Relaxed structures from a DFT study of Bi on Au's site at the 1/2⟨110⟩ 60° dislocation in Au (Fm-3m)

They can include metastable forms and reference structures, such as a clean host or a free molecule. Learned potentials proposed many of the starting structures, and made any amorphous part.

The defect in the dipole's cell (Au629Bi), relaxed in PBEsol with the first 417 atoms held:
630
Lattice="43.9403 0 -0.7218 1.2405 28.2963 0.7132 0 0 8.6613" pbc="T T T"
Au 25.762 1.048 -0.359
Au 20.598 1.246 -0.286
Au 27.482 3.318 -0.309
Au 22.343 3.484 -0.265
Au 42.462 10.467 -0.264
Au 29.203 5.614 -0.243
Au 34.266 5.583 -0.192
Au 24.117 5.735 -0.234
Au 30.933 7.942 -0.177
Au 25.957 8.037 -0.189
Au 40.888 8.031 -0.162
Au 37.557 10.347 -0.157
Au 35.922 7.942 -0.146
Au 32.637 10.303 -0.128
Au 27.719 10.375 -0.126
Au 29.42 12.727 -0.066
Au 24.541 12.894 -0.036
Au 31.095 15.093 -0.016
Au 26.217 15.231 0.034
Au 21.354 15.452 0.074
Au 27.898 17.572 0.098
Au 23.052 17.79 0.144
Au 24.841 20.127 0.2
Au 19.93 20.302 0.224
Au 26.924 22.434 0.218
Au 28.719 24.678 0.228
Au 3.418 10.666 0.269
Au 21.758 22.606 0.272
Au 23.527 24.86 0.304
Au 25.272 27.098 0.326
Au 1.867 8.208 0.388
Au 20.11 27.293 0.397
Au 0.494 5.775 0.713
Au 4.097 3.591 0.917
Au 28.332 0.979 1.065
Au 23.183 1.144 1.118
Au 7.662 1.351 1.085
Au 30.035 3.273 1.136
Au 18.012 1.334 1.193
Au 12.848 1.4 1.218
Au 24.919 3.391 1.15
Au 19.751 3.582 1.217
Au 31.735 5.588 1.218
Au 26.666 5.664 1.198
Au 21.545 5.822 1.233
Au 5.761 5.899 1.224
Au 43.357 8.107 1.224
Au 40.011 10.398 1.245
Au 9.334 3.659 1.262
Au 14.542 3.7 1.284
Au 36.798 5.597 1.295
Au 16.305 5.97 1.303
Au 33.429 7.931 1.283
Au 28.44 7.978 1.257
Au 38.409 7.977 1.301
Au 23.492 8.119 1.263
Au 18.646 8.322 1.307
Au 30.175 10.324 1.317
Au 35.1 10.313 1.308
Au 25.274 10.454 1.323
Au 41.872 5.698 1.374
Au 11.007 5.981 1.366
Au 9.122 8.33 1.445
Au 13.89 8.419 1.369
Au 20.42 10.669 1.357
Au 15.572 10.831 1.417
Au 31.869 12.694 1.362
Au 26.977 12.796 1.392
Au 22.11 13.006 1.426
Au 10.721 10.801 1.496
Au 12.356 13.234 1.533
Au 17.24 13.196 1.471
Au 28.654 15.142 1.455
Au 23.786 15.341 1.499
Au 18.917 15.545 1.533
Au 5.866 10.718 1.619
Au 7.485 13.149 1.627
Au 9.132 15.587 1.625
Au 14.023 15.634 1.564
Au 25.477 17.678 1.568
Au 20.619 17.889 1.6
Au 10.79 18.008 1.618
Au 15.715 18.008 1.606
Au 27.253 20.022 1.619
Au 12.456 20.394 1.639
Au 9.081 22.722 1.625
Au 7.237 27.334 1.633
Au 4.296 8.295 1.67
Au 22.399 20.224 1.661
Au 17.445 20.357 1.665
Au 24.326 22.521 1.693
Au 14.144 22.739 1.703
Au 19.211 22.674 1.725
Au 26.117 24.762 1.71
Au 10.732 25.063 1.705
Au 27.858 27.006 1.732
Au 0.971 10.565 1.813
Au 20.953 24.951 1.775
Au 15.841 25.058 1.786
Au 22.688 27.201 1.808
Au 12.407 27.382 1.825
Au 17.54 27.356 1.858
Au 3.093 5.848 2.314
Au 5.052 1.319 2.366
Au 25.762 1.048 2.528
Au 20.598 1.246 2.601
Au 10.262 1.38 2.627
Au 27.482 3.318 2.578
Au 22.343 3.484 2.622
Au 6.723 3.623 2.591
Au 29.203 5.614 2.644
Au 42.462 10.467 2.623
Au 15.429 1.388 2.66
Au 11.938 3.695 2.737
Au 17.148 3.66 2.698
Au 34.266 5.583 2.695
Au 24.117 5.735 2.653
Au 18.942 5.908 2.709
Au 30.933 7.942 2.711
Au 35.922 7.942 2.741
Au 25.957 8.037 2.698
Au 40.888 8.031 2.725
Au 21.054 8.219 2.725
Au 37.557 10.347 2.73
Au 8.383 5.939 2.796
Au 13.651 5.997 2.784
Au 11.514 8.386 2.846
Au 16.263 8.397 2.781
Au 32.637 10.303 2.759
Au 27.719 10.375 2.761
Au 22.843 10.556 2.78
Au 17.998 10.77 2.828
Au 29.42 12.727 2.821
Au 13.146 10.839 2.897
Au 24.541 12.894 2.851
Au 19.678 13.114 2.891
Au 14.798 13.238 2.943
Au 31.095 15.093 2.871
Au 26.217 15.231 2.922
Au 6.713 8.3 2.967
Au 8.297 10.752 2.992
Au 9.92 13.196 3.019
Au 21.354 15.452 2.961
Au 11.576 15.624 3.033
Au 16.472 15.608 2.99
Au 27.898 17.572 2.985
Au 23.052 17.79 3.031
Au 18.173 17.963 3.049
Au 5.044 13.1 3.134
Au 6.69 15.538 3.118
Au 8.333 17.971 3.086
Au 13.252 18.023 3.052
Au 24.841 20.127 3.087
Au 19.93 20.302 3.111
Au 9.963 20.378 3.069
Au 14.952 20.387 3.098
Au 26.924 22.434 3.105
Au 11.613 22.74 3.112
Au 28.719 24.678 3.115
Au 8.168 25.039 3.072
Au 3.418 10.666 3.156
Au 21.758 22.606 3.159
Au 16.676 22.719 3.165
Au 23.527 24.86 3.191
Au 18.393 25.019 3.232
Au 13.289 25.069 3.204
Au 25.272 27.098 3.213
Au 9.827 27.364 3.191
Au 1.867 8.208 3.275
Au 20.11 27.293 3.284
Au 14.975 27.384 3.3
Au 0.494 5.775 3.6
Au 4.097 3.591 3.804
Au 28.332 0.979 3.952
Au 23.183 1.144 4.005
Au 7.662 1.351 3.972
Au 30.035 3.273 4.023
Au 24.919 3.391 4.037
Au 18.012 1.334 4.08
Au 12.848 1.4 4.105
Au 19.751 3.582 4.104
Au 9.334 3.659 4.149
Au 31.735 5.588 4.105
Au 26.666 5.664 4.085
Au 21.545 5.822 4.12
Au 5.761 5.899 4.111
Au 28.44 7.978 4.144
Au 43.357 8.107 4.111
Au 40.011 10.398 4.132
Au 14.542 3.7 4.171
Au 36.798 5.597 4.182
Au 16.305 5.97 4.191
Au 33.429 7.931 4.17
Au 38.409 7.977 4.188
Au 23.492 8.119 4.15
Au 18.646 8.322 4.194
Au 30.175 10.324 4.204
Au 35.1 10.313 4.195
Au 25.274 10.454 4.21
Au 20.42 10.669 4.245
Au 31.869 12.694 4.249
Au 41.872 5.698 4.261
Au 11.007 5.981 4.253
Au 9.122 8.33 4.332
Au 13.89 8.419 4.257
Au 15.572 10.831 4.304
Au 26.977 12.796 4.279
Au 22.11 13.006 4.313
Au 28.654 15.142 4.342
Au 10.721 10.801 4.383
Au 12.356 13.234 4.42
Au 17.24 13.196 4.358
Au 23.786 15.341 4.386
Au 18.917 15.545 4.42
Au 5.866 10.718 4.506
Au 7.485 13.149 4.514
Au 9.132 15.587 4.512
Au 14.023 15.634 4.451
Au 25.477 17.678 4.455
Au 20.619 17.889 4.487
Au 10.79 18.008 4.505
Au 15.715 18.008 4.493
Au 27.253 20.022 4.506
Au 22.399 20.224 4.548
Au 12.456 20.394 4.526
Au 9.081 22.722 4.512
Au 7.237 27.334 4.52
Au 4.296 8.295 4.557
Au 17.445 20.357 4.552
Au 24.326 22.521 4.58
Au 14.144 22.739 4.59
Au 19.211 22.674 4.612
Au 26.117 24.762 4.597
Au 10.732 25.063 4.592
Au 27.858 27.006 4.62
Au 0.971 10.565 4.7
Au 20.953 24.951 4.662
Au 15.841 25.058 4.673
Au 22.688 27.201 4.695
Au 12.407 27.382 4.712
Au 17.54 27.356 4.746
Au 3.093 5.848 5.201
Au 5.052 1.319 5.253
Au 25.762 1.048 5.415
Au 20.598 1.246 5.488
Au 10.262 1.38 5.514
Au 15.429 1.388 5.547
Au 27.482 3.318 5.465
Au 22.343 3.484 5.51
Au 6.723 3.623 5.478
Au 29.203 5.614 5.531
Au 24.117 5.735 5.54
Au 42.462 10.467 5.51
Au 11.938 3.695 5.624
Au 17.148 3.66 5.586
Au 34.266 5.583 5.582
Au 18.942 5.908 5.596
Au 30.933 7.942 5.598
Au 35.922 7.942 5.628
Au 25.957 8.037 5.586
Au 40.888 8.031 5.612
Au 21.054 8.219 5.612
Au 32.637 10.303 5.647
Au 37.557 10.347 5.617
Au 27.719 10.375 5.648
Au 8.383 5.94 5.683
Au 13.651 5.997 5.671
Au 11.514 8.386 5.733
Au 16.263 8.397 5.668
Au 22.843 10.556 5.667
Au 17.998 10.77 5.715
Au 29.42 12.727 5.709
Au 24.541 12.894 5.738
Au 13.145 10.839 5.784
Au 19.678 13.114 5.778
Au 14.798 13.238 5.83
Au 31.095 15.093 5.758
Au 26.217 15.231 5.809
Au 21.354 15.452 5.848
Au 6.713 8.3 5.855
Au 8.297 10.752 5.879
Au 9.92 13.196 5.906
Au 11.576 15.624 5.92
Au 16.472 15.608 5.877
Au 27.898 17.572 5.872
Au 23.052 17.79 5.918
Au 13.252 18.023 5.939
Au 18.173 17.963 5.936
Au 3.418 10.666 6.043
Au 5.044 13.1 6.021
Au 6.69 15.538 6.005
Au 8.333 17.971 5.973
Au 24.841 20.127 5.974
Au 19.93 20.302 5.998
Au 9.963 20.378 5.956
Au 14.952 20.387 5.985
Au 26.924 22.434 5.992
Au 21.758 22.606 6.046
Au 11.613 22.74 5.999
Au 28.719 24.678 6.002
Au 8.168 25.039 5.959
Au 16.676 22.719 6.052
Au 23.527 24.86 6.078
Au 18.393 25.019 6.119
Au 13.289 25.069 6.091
Au 25.272 27.098 6.1
Au 9.827 27.364 6.078
Au 1.867 8.208 6.162
Au 20.11 27.293 6.171
Au 14.975 27.384 6.187
Au 0.494 5.775 6.487
Au 4.097 3.591 6.692
Au 28.332 0.979 6.839
Au 23.183 1.144 6.893
Au 7.662 1.351 6.859
Au 30.035 3.273 6.91
Au 24.919 3.391 6.925
Au 18.012 1.334 6.968
Au 12.848 1.4 6.992
Au 19.751 3.582 6.991
Au 9.334 3.659 7.037
Au 31.735 5.588 6.992
Au 26.666 5.664 6.973
Au 21.545 5.822 7.007
Au 5.761 5.899 6.998
Au 28.44 7.978 7.031
Au 23.492 8.119 7.038
Au 43.357 8.107 6.999
Au 40.011 10.398 7.019
Au 14.542 3.7 7.058
Au 36.798 5.597 7.069
Au 41.872 5.698 7.149
Au 11.007 5.981 7.14
Au 16.305 5.97 7.078
Au 33.429 7.931 7.057
Au 38.409 7.977 7.075
Au 18.646 8.322 7.081
Au 13.89 8.419 7.144
Au 30.175 10.324 7.091
Au 35.1 10.313 7.083
Au 25.274 10.454 7.098
Au 20.42 10.669 7.131
Au 31.869 12.694 7.136
Au 9.122 8.33 7.219
Au 15.572 10.831 7.191
Au 26.977 12.796 7.167
Au 22.11 13.006 7.2
Au 17.24 13.196 7.245
Au 28.654 15.142 7.23
Au 10.721 10.801 7.27
Au 12.356 13.234 7.307
Au 23.786 15.341 7.274
Au 18.917 15.545 7.307
Au 14.023 15.634 7.338
Au 25.477 17.678 7.343
Au 4.296 8.295 7.444
Au 5.866 10.718 7.393
Au 7.485 13.149 7.402
Au 9.132 15.587 7.399
Au 20.619 17.889 7.374
Au 10.79 18.008 7.392
Au 15.715 18.008 7.38
Au 27.253 20.022 7.394
Au 22.399 20.224 7.435
Au 12.456 20.394 7.413
Au 17.445 20.357 7.439
Au 9.081 22.722 7.399
Au 7.237 27.334 7.407
Au 24.326 22.521 7.468
Au 14.144 22.739 7.477
Au 19.211 22.674 7.499
Au 26.117 24.762 7.485
Au 20.953 24.951 7.549
Au 10.732 25.063 7.479
Au 27.858 27.006 7.507
Au 0.971 10.565 7.586
Au 15.841 25.058 7.56
Au 22.688 27.201 7.582
Au 12.407 27.382 7.599
Au 17.54 27.356 7.633
Au 5.052 1.319 8.14
Au 3.093 5.848 8.088
Au 10.262 1.38 8.401
Au 15.429 1.388 8.434
Au 6.723 3.623 8.365
Au 11.938 3.695 8.511
Au 17.148 3.66 8.472
Au 18.942 5.908 8.483
Au 21.054 8.219 8.499
Au 8.383 5.939 8.569
Au 13.651 5.997 8.558
Au 11.514 8.386 8.62
Au 16.263 8.397 8.555
Au 22.843 10.556 8.554
Au 17.998 10.77 8.602
Au 6.713 8.3 8.741
Au 13.146 10.839 8.671
Au 19.678 13.114 8.665
Au 14.798 13.238 8.717
Au 8.297 10.752 8.766
Au 9.92 13.196 8.793
Au 11.576 15.624 8.807
Au 16.472 15.608 8.764
Au 13.252 18.023 8.826
Au 18.173 17.963 8.823
Au 9.963 20.378 8.843
Au 8.168 25.039 8.846
Au 5.044 13.1 8.908
Au 6.69 15.538 8.892
Au 8.333 17.971 8.86
Au 14.952 20.387 8.872
Au 11.613 22.74 8.886
Au 16.676 22.719 8.939
Au 18.393 25.019 9.006
Au 13.289 25.069 8.977
Au 9.827 27.364 8.965
Au 14.975 27.384 9.074
Au 30.895 0.95 -0.383
Au 36.04 0.977 -0.291
Au 32.584 3.263 -0.29
Au 44.098 12.919 -0.327
Au 39.203 12.77 -0.188
Au 40.851 15.194 -0.21
Au 42.481 17.616 -0.233
Au 37.718 3.273 -0.131
Au 39.331 5.635 -0.101
Au 34.315 12.693 -0.105
Au 35.97 15.109 -0.093
Au 37.588 17.534 -0.077
Au 41.221 1.046 -0.021
Au 42.84 3.413 -0.013
Au 32.746 17.478 0.024
Au 39.156 19.956 -0.05
Au 29.639 19.935 0.142
Au 34.386 19.918 0.065
Au 32.168 22.329 0.14
Au 37.377 22.371 0.118
Au 33.908 24.635 0.176
Au 39.109 24.745 0.29
Au 30.437 26.95 0.264
Au 35.594 26.954 0.269
Au 40.84 26.975 0.65
Au 2.458 1.248 0.815
Au 42.874 22.455 0.832
Au 44.443 24.819 0.792
Au 33.459 0.957 1.078
Au 35.144 3.273 1.208
Au 41.651 12.831 1.192
Au 43.302 15.275 1.16
Au 41.576 20.012 1.238
Au 38.646 0.965 1.341
Au 36.76 12.726 1.304
Au 38.409 15.153 1.299
Au 40.03 17.573 1.297
Au 40.272 3.327 1.382
Au 33.535 15.082 1.392
Au 35.169 17.501 1.423
Au 43.794 1.137 1.469
Au 30.32 17.5 1.508
Au 32.012 19.9 1.549
Au 36.76 19.961 1.467
Au 2.083 27.186 1.502
Au 7.481 20.334 1.63
Au 34.774 22.333 1.556
Au 29.539 22.359 1.622
Au 40.046 22.432 1.621
Au 4.044 22.613 1.59
Au 31.31 24.636 1.638
Au 36.487 24.671 1.631
Au 5.615 24.987 1.574
Au 4.246 15.474 1.732
Au 5.879 17.912 1.684
Au 2.538 20.204 1.716
Au 33.012 26.936 1.694
Au 2.6 13.027 1.761
Au 0.981 17.756 1.831
Au 38.174 27.008 1.801
Au 1.482 3.502 2.225
Au 41.773 24.669 2.164
Au 43.405 27.053 2.176
Au 30.895 0.949 2.504
Au 44.007 20.12 2.532
Au 36.03 0.99 2.596
Au 32.585 3.261 2.599
Au 44.098 12.917 2.56
Au 42.478 17.645 2.642
Au 39.204 12.772 2.7
Au 40.854 15.201 2.676
Au 37.718 3.274 2.758
Au 39.332 5.635 2.786
Au 34.316 12.694 2.782
Au 35.972 15.112 2.794
Au 37.597 17.551 2.81
Au 39.166 20.014 2.821
Au 41.212 1.03 2.863
Au 42.835 3.408 2.872
Au 32.745 17.478 2.911
Au 29.639 19.935 3.03
Au 34.381 19.915 2.956
Au 32.16 22.327 3.028
Au 37.391 22.374 2.976
Au 1.493 22.535 3.024
Au 6.565 22.674 3.042
Au 3.052 24.908 2.984
Au 4.654 27.272 2.996
Au 5.008 20.272 3.099
Au 33.893 24.636 3.063
Au 39.067 24.729 3.143
Au 1.804 15.389 3.245
Au 3.43 17.84 3.19
Au 30.436 26.95 3.151
Au 35.581 26.961 3.155
Au 40.818 26.951 3.54
Au 2.448 1.242 3.699
Au 42.842 22.447 3.713
Au 44.392 24.804 3.671
Au 33.459 0.952 3.971
Au 43.302 15.271 4.038
Au 35.144 3.269 4.1
Au 41.651 12.831 4.079
Au 41.578 20.012 4.13
Au 38.646 0.958 4.228
Au 36.76 12.727 4.191
Au 38.408 15.158 4.183
Au 40.029 17.579 4.175
Au 40.271 3.324 4.267
Au 33.535 15.082 4.279
Au 35.17 17.503 4.308
Au 36.767 19.967 4.348
Au 43.791 1.138 4.353
Au 30.321 17.5 4.395
Au 32.012 19.901 4.439
Au 34.775 22.333 4.435
Au 40.01 22.417 4.396
Au 2.056 27.172 4.385
Au 7.481 20.334 4.518
Au 29.537 22.359 4.51
Au 4.045 22.61 4.466
Au 31.309 24.635 4.528
Au 36.465 24.672 4.507
Au 5.616 24.987 4.459
Au 2.6 13.027 4.648
Au 4.246 15.475 4.622
Au 5.879 17.913 4.573
Au 2.538 20.196 4.591
Au 33.011 26.934 4.585
Au 0.984 17.746 4.71
Au 38.158 27.015 4.672
Au 1.481 3.503 5.109
Au 41.771 24.655 5.057
Au 43.398 27.053 5.064
Au 30.894 0.949 5.391
Au 44.097 12.919 5.448
Au 44.038 20.094 5.4
Au 36.038 0.974 5.49
Au 32.584 3.262 5.485
Au 42.485 17.606 5.512
Au 37.717 3.271 5.643
Au 39.204 12.772 5.585
Au 40.851 15.197 5.562
Au 41.211 1.036 5.749
Au 39.331 5.635 5.673
Au 34.315 12.693 5.669
Au 35.97 15.11 5.681
Au 37.59 17.542 5.697
Au 39.177 19.974 5.696
Au 42.835 3.41 5.758
Au 32.746 17.48 5.798
Au 34.387 19.919 5.843
Au 37.378 22.371 5.848
Au 29.639 19.935 5.917
Au 32.166 22.329 5.915
Au 1.535 22.535 5.889
Au 6.561 22.674 5.929
Au 3.065 24.917 5.86
Au 4.66 27.276 5.878
Au 5.004 20.274 5.987
Au 33.902 24.634 5.954
Au 39.042 24.739 5.99
Au 30.437 26.95 6.038
Au 1.8 15.391 6.134
Au 3.425 17.843 6.079
Au 35.59 26.95 6.051
Au 40.825 26.942 6.427
Au 44.462 24.835 6.545
Au 2.462 1.252 6.584
Au 43.002 22.434 6.585
Au 33.46 0.954 6.856
Au 43.301 15.273 6.932
Au 35.145 3.269 6.984
Au 41.651 12.829 6.966
Au 41.638 19.917 6.989
Au 38.649 0.962 7.111
Au 36.76 12.726 7.077
Au 38.408 15.151 7.071
Au 40.026 17.562 7.066
Au 43.819 1.163 7.242
Au 40.272 3.327 7.154
Au 33.535 15.084 7.166
Au 35.17 17.508 7.196
Au 36.777 19.978 7.233
Au 30.321 17.501 7.282
Au 32.013 19.901 7.324
Au 34.786 22.336 7.326
Au 5.619 24.988 7.346
Au 2.091 27.196 7.267
Au 7.48 20.334 7.405
Au 29.54 22.36 7.396
Bi 40.173 22.436 7.351
Au 4.045 22.614 7.359
Au 31.313 24.636 7.415
Au 36.506 24.658 7.408
Au 2.6 13.028 7.535
Au 4.245 15.475 7.508
Au 5.878 17.913 7.46
Au 2.537 20.203 7.487
Au 33.014 26.934 7.471
Au 0.976 17.753 7.606
Au 38.186 26.988 7.573
Au 43.466 27.109 7.949
Au 1.49 3.511 7.998
Au 41.923 24.749 7.952
Au 44.028 20.12 8.317
Au 1.535 22.542 8.809
Au 6.561 22.675 8.816
Au 3.071 24.92 8.754
Au 4.665 27.277 8.769
Au 5.005 20.276 8.874
Au 1.801 15.392 9.021
Au 3.426 17.845 8.965
